Simulation summary

Sc2Zr10Ga4C7Br [R3m] by r2SCAN (remark: the magnetic order is undecided) => magnetic moment 0.05 μB/atom
Ra28In24OSe19 [#8] by r2SCAN+rVV10 => magnetic moment 0.00 μB/atom
Pb2AcBr2F5 [#194] by r2SCAN+rVV10 => magnetic moment 0.00 μB/atom
Ba7AgCu8Si16O48 [#1] by HSE06 (remark: the magnetic order is undecided) => magnetic moment 0.01 μB/atom
PbHg2Sc3Hf3N5 [#156] by r2SCAN => magnetic moment 0.00 μB/atom
nickel aluminum silicide Ni17Al12Si20 [#217] by r2SCAN => magnetic moment 0.00 μB/atom
GaN [R-3] by HSE06 => magnetic moment 0.00 μB/atom
Na2SnS3 [C2/m] by r2SCAN+rVV10 => magnetic moment 0.00 μB/atom
Ti(CO3)2 [#205] by r2SCAN => magnetic moment 0.00 μB/atom
Ti2VPbSnC2 [P3m1] by r2SCAN (remark: the magnetic order is undecided) => magnetic moment 0.05 μB/atom
Al2HfO5 [P2/m] by r2SCAN => magnetic moment 0.00 μB/atom
Ca-Ir-In compound Ca3Ir3In [#63] by r2SCAN => magnetic moment 0.00 μB/atom
La3O3(OH)Se [R-3m] by optB86b-vdW => magnetic moment 0.00 μB/atom
Pb2ZrO6 [Pbcn] by r2SCAN => magnetic moment 0.00 μB/atom
L12 ZrAl3 [Pm-3m] by r2SCAN => magnetic moment 0.00 μB/atom
hafnium telluride Hf4Te5 [#194] by r2SCAN+D3 (remark: the magnetic order is undecided) => magnetic moment 0.13 μB/atom
KB4CN3 [P-6m2] by r2SCAN => magnetic moment 0.00 μB/atom
potassium yttrium telluride K3Y4Te8 [#166] by r2SCAN+rVV10 => magnetic moment 0.00 μB/atom
In17RuNbMo2O36 [#1] by r2SCAN => magnetic moment 0.07 μB/atom
NiAl2TiO6 [R3] by r2SCAN+U (remark: the magnetic order is undecided) => magnetic moment 0.20 μB/atom
tungsten aluminum silicide WAlSi [#129] by r2SCAN => magnetic moment 0.00 μB/atom
hafnium telluride HfTe2 [#165] by r2SCAN+D4 => magnetic moment 0.00 μB/atom
Ce3SiN4 [#140] by r2SCAN (remark: the magnetic order is undecided) => magnetic moment 0.28 μB/atom
actinium thorium titanium nitride Ac5Th3Ti4N14 [#99] by r2SCAN => magnetic moment 0.00 μB/atom
yttrium ruthenium antimonide YRu2Sb [#225] by r2SCAN+rVV10 => magnetic moment 0.00 μB/atom
Bi2Sc3SbO12 [#2] by r2SCAN+rVV10 => magnetic moment 0.00 μB/atom
cesium copper hafnium selenide CsCuHfSe3 [#11] by HSE06 => magnetic moment 0.00 μB/atom
Ti3ON [#161] by r2SCAN+rVV10 => magnetic moment 0.00 μB/atom
Mg8Cd8Zn15SnTe32 [#81] by HSEsol => magnetic moment 0.00 μB/atom
barium copper oxide BaCu3O4 [#65] by r2SCAN+U+rVV10 => magnetic moment 0.00 μB/atom
calcium yttrium germanide Ca5YGe3 [#44] by PBEsol => magnetic moment 0.00 μB/atom
KMgH2(BH4) [#63] by r2SCAN => magnetic moment 0.00 μB/atom